Computed values

compound & case & functional & remark & result \\
\hline
aqueous C2H3O2⁻ ion & singlet; ligand, in any protonation state: acetate & ωB97M-V/SMD//B3LYP-D4 with 12 explicit outer waters & - & mean total intrinsic atomic orbital charge on the outer waters -0.39 e \\
perovskite phase of BaSnO3 & single-domain C2/c phase at 0 K, (111) thin film with -2% in-plane biaxial strain, axes a_pc ≤ b_pc ≤ c_pc, strain held fixed & DFT-LDA & not checked against measurements; its symmetry isn't settled & permittivity between fields of ±1 MV/cm (normal to the film) 19.5; polarization induced by 1 MV/cm (normal to the film) 1.64 μC/cm²; energy density stored at 1 MV/cm (normal to the film) 0.82 J/cm³ \\
freestanding (112)-oriented tetragonal HfO2 (P42/nmc) thin film with a thickness of 4 cation layers & indexing cell: 3.6 × 3.6 × 5.2 Å, adsorbates: none & HSE06 on r2SCAN+rVV10 geometries & not checked against measurements & energy of the crystal that it was cut from relative to the bulk monoclinic (P21/c) phase 154.7 meV per cation \\
loss of one H atom from adsorbed CH3CH(CH3)OH to the surface, forming CH3CH(CH3)O* and H*, on Al-terminated Al3Ti(110) & - & harmonic transition-state theory on r2SCAN+rVV10//rev-vdW-DF2 & the same calculation in rev-vdW-DF2 missed its lab check on barriers & log10 of the forward rate constant in s⁻¹ (200 °C) 7.4; log10 of the forward rate constant in s⁻¹ (300 °C) 8.4; log10 of the forward rate constant in s⁻¹ (400 °C) 9.0; log10 of the backward rate constant in s⁻¹ (300 °C, per site at unit coverages) 0.3; log10 of the reaction probability per collision from the gas (300 °C) -0.6 \\
CHCHCHC* on Si-terminated HfSi(210) (cell axes b < c < a) & - & rev-vdW-DF2 & this method missed its lab check & formation energy (against CH4(g) and H2(g)) 4.04 eV \\
non-crystalline HfF4 & ligand transfer F* + Hhfac → hfac* + HF, which hands hfac to a top Hf atom (originally bonded to 6 F), 1.39 nm² supercell & ωB97M-V//r2SCAN+rVV10 & r2SCAN+rVV10 missed its lab check on barriers; a lower path may exist; one site of one small amorphous model; the saddle may be that of another motion & activation barrier (from the adsorbed state) 1.42 eV; transition-state energy (relative to the separated reactants) -0.05 eV; reverse barrier (from the adsorbed products) 0.02 eV \\
the reaction MoCl4* + Si* → MoCl3* + SiCl* on Mo(321) & - & harmonic transition-state theory on optB88-vdW//rev-vdW-DF2 & the same calculation in rev-vdW-DF2 missed its lab check on barriers; close to its periodic image, so may depend on the cell's size; a reactant or product has no intact minimum & log10 of the forward rate constant in s⁻¹ (200 °C, per site at unit coverages) -2.9; log10 of the forward rate constant in s⁻¹ (300 °C, per site at unit coverages) -0.2; log10 of the forward rate constant in s⁻¹ (400 °C, per site at unit coverages) 1.7 \\
bare amorphous InGaZnO4 substrate & surface O atom (bonded to 2 Zn, and to Si of the adsorbate; 0.6 Å below the adsorbate-free surface's top heavy atom) beside reacted Si(OEt)4 (split into C6H15O3Si (on O and Zn) and C2H5O (on Zn)), surface coverage 0.86 nm⁻² & r2SCAN ΔSCF on r2SCAN+rVV10 geometries & its lab check passed, but had no case like this; one small patch, and a learned potential made the glass; other products may be lower & core-level O 1s binding energy (from the vacuum level of the adsorbate-free surface, calibrated to one measured line) 537.37 eV; core-level O 1s binding-energy shift (relative to the substrate's own line) 1.34 eV; initial-state part of the O 1s shift (relative to the substrate's own line) 0.58 eV; final-state (screening) part of the O 1s shift (relative to the substrate's own line) 0.76 eV \\